Compound; Case; Method; Remark; Change in ionisation energy from the bare film (from the bulk band edge, mean of both faces) [eV]
a free-standing (011) film of 8 cation layers cut from polar orthorhombic (Pca21) Hf0.5Zr0.5O2; polar axis c, Hf and Zr in alternate planes, with 2 H2O taken up on each face and 1 × (H⁺ taken off on the positive face and H⁺ added on the negative face) per 37 Å² cell; r2SCAN+rVV10; "not checked against measurements; the bare film is only metastable; sensitive to the arrangement of H"; 0.53
slab model of the orthorhombic Pbcn ZrO2 (110) surface (free-standing, 4 cation layers); indexed in a 5.0 × 5.6 × 5.2 Å basis, double-sided H2O adsorption, 2 per side per 39 Å² cell; r2SCAN+rVV10; "not checked against measurements; the Pbcn crystal isn't quite a minimum; the bare film is only metastable; it may have no barrier to the lower form; sensitive to the arrangement of H; only metastable"; 0.34